Calculated properties

As measured, Hg (solid, R-3m) has a work function of 4.49 eV (83 to 234 K, photoelectric threshold). According to DFT-PBEsol, the (11-20) surface of Hg (space group P63/mmc) (6.5 Å film) has a vacuum work function of 4.54 eV.
At the DFT-PBE level, the (001) surface of pyrite-type RhSe2 (space group Pa-3) (6.1 Å film) shows a vacuum work function of 4.80 eV.
At the DFT-PBEsol level, the CoRh(0 0 1) surface (space group C2/m, no. 12) (film thickness 7.9 Å) shows a vacuum work function of 4.91 eV.
At the DFT-PBE level, the CoCuGeSi(0 1 0) surface (space group Pmn2<sub>1</sub>, no. 31) (film thickness 16.9 Å) shows a vacuum work function of 4.73 eV.